Simulation summary

Calculations on trigonal Ba3Mg2Cu2As4 (space group #164) with TASK yield a harmonic average of the effective mass of holes over crystal directions of 0.196 m_e. With MACE-MPA-0 (machine-learned potential), we obtain for Y2SnS4 (space group C2/m) a bulk elastic modulus of 50 GPa. With DFT (PBEsol), we obtain for tetragonal AuBGeO4 (space group #82) a shear modulus (VRH average) of 12.60 GPa, a VRH-averaged elastic modulus E of 36.65 GPa, a second-order elastic constant C11 of 185.5 GPa, a second-order elastic constant C12 of 105.2 GPa and a second-order elastic constant C13 of 118.8 GPa. With HSE06 hybrid DFT, we obtain for trigonal MgBeZnSe3 (space group #156) (remark: without LO-TO splitting) a highest phonon wavenumber at q = 0 (without LO–TO splitting) of 525 cm^-1. Calculations on orthorhombic MgCdSSe (space group #25) (P = 1.5 GPa) with r2SCAN meta-GGA yield a theoretical lowest direct bandgap of 2.242 eV. With PBEsol on HSE06 bands + SOC, we obtain for zinc blende magnesium telluride ((111) plane strained biaxially by -1%) a μ_n (directional avg., T = 300 K) of 445.4 cm2/V·s, a mean electron mobility in the plane of strain at 300 K of 439.3 cm2/V·s, a 300 K electron mobility, perpendicular to the plane of strain of 457.5 cm2/V·s, a p-type carrier mobility at 300 K (orientational average) of 44.45 cm2/V·s, a hole mobility at 300 K averaged over directions in the strained plane of 56.59 cm2/V·s and a mobility of holes along the normal to the strained plane at T = 300 K of 20.18 cm2/V·s. Calculations on trigonal MnNiPdO6 (space group #149) with HSE06 hybrid DFT yield a theoretical electronic band gap of 2.40 eV. With r2SCAN meta-GGA, we obtain for Hf2PdCu3 (space group P4mm) a ρλ along the c-axis of 93.62 10⁻¹⁶ Ω m².